r2SCAN+SOC gives electrons as charge carriers in MgGe₂Se₃ (Immm) (remark: The undoped crystal's own electrons and holes change the coefficient by 10 μV/K or more up to 10¹⁹ per cm³ at 900 K, and the second set's often at heavier doping and lower temperature too. Those values hang on the gap, and on giving electrons and holes the same relaxation time. r2SCAN usually makes a gap too narrow. HSE06 gives these bands a gap of 0.88 eV) a Seebeck coefficient at 600 K (doping 1e+18 per cm³) of -611 μV/K, a Seebeck coefficient at 600 K (doping 1e+19 per cm³) of -419 μV/K, a Seebeck coefficient at 600 K (doping 1e+20 per cm³) of -236 μV/K and a Seebeck coefficient at 600 K (doping 1e+21 per cm³) of -96 μV/K.